Calculated properties

Calculations on Ba4 Br1 I4 P1 in C2/m, #12 with GGA-PBEsol yield a directionally averaged hole effective mass (harmonic mean) of 0.916 m₀, a Hill shear modulus of 6.77 GPa, a Hill-averaged Young's modulus of 17.62 GPa, an ω_max(Γ) of the simulation cell of 193.4 1/cm, a ν (Hill average) of 0.301 and a vL (polycrystal) of 2.327 km/s.

Calculations on As3 Ge1 P1 Si1 Zn2 in P1, #1 with PBEsol+SOC yield a directionally averaged hole effective mass (harmonic mean) of 0.143 m₀.